Computed values

## CsY2Zr2N5 (R-3m)
r²SCAN results
magnetic moment: 0.0 μB/atom

## triclinic K(HNO3)2(NO3) (#1)
r2SCAN+rVV10 results
magnetic moment: 0.0 μB/atom

## cubic ReSeS (rhenium sulfide selenide) (#216)
r2SCAN+rVV10 results
magnetic moment: 0.0 μB/atom

## orthorhombic SrLaY4O8 (#31)
r²SCAN results
magnetic moment: 0.0 μB/atom

## rhombohedral Ga2Al5Te10 (#146)
r2SCAN+rVV10 results
magnetic moment: 0.0 μB/atom

## tetragonal Ba20Bi3Sc8O28 (#123)
r²SCAN results
remark: the magnetic order is undecided
magnetic moment: 0.0 μB/atom

## Ag2CuSeBr2 (Imm2)
r²SCAN results
magnetic moment: 0.0 μB/atom

## orthorhombic La2GaSe (#63)
PBEsol results
magnetic moment: 0.0 μB/atom

## tetragonal MnCrN2 (#123)
r²SCAN results
magnetic moment: 0.0 μB/atom

## Zn15Ni13Co2O30(OH)2 (Cm)
r2SCAN+U results
remark: the magnetic order is undecided
magnetic moment: 0.4 μB/atom

## InCl (Cmcm)
optB86b-vdW results
magnetic moment: 0.0 μB/atom

## orthorhombic Ti2TaB4 (#44)
r²SCAN results
magnetic moment: 0.0 μB/atom

## tetragonal Hf7AgGa2 (#123)
r²SCAN results
magnetic moment: 0.0 μB/atom

## La2ScZrN4 (Imma)
r²SCAN results
magnetic moment: 0.0 μB/atom

## monoclinic Mg5Tc2N8 (#6)
r²SCAN results
magnetic moment: 0.0 μB/atom

## tetragonal RbZr2OTeSe (#123)
r2SCAN+rVV10 results
magnetic moment: 0.0 μB/atom

## triclinic K5La4HO8 (#2)
r²SCAN results
magnetic moment: 0.0 μB/atom

## Li2Cr2O7 (Pnma)
r2SCAN+rVV10 results
magnetic moment: 0.0 μB/atom

## tetragonal Mn2AlO6 (#136)
r²SCAN results
remark: the magnetic order is undecided
magnetic moment: 0.0 μB/atom

## As2Se2S (C2/m)
r2SCAN+rVV10 results
magnetic moment: 0.0 μB/atom

## monoclinic Ca2LaYGa2O8 (#11)
r²SCAN results
magnetic moment: 0.0 μB/atom

## tetragonal AlTaO4 (aluminum tantalate) (#86)
r²SCAN results
magnetic moment: 0.0 μB/atom

## orthorhombic Ba2Y(CO3)2F3 (#60)
r²SCAN results
magnetic moment: 0.0 μB/atom

## triclinic Sr2FeCrO8 (#2)
r²SCAN results
magnetic moment: 0.0 μB/atom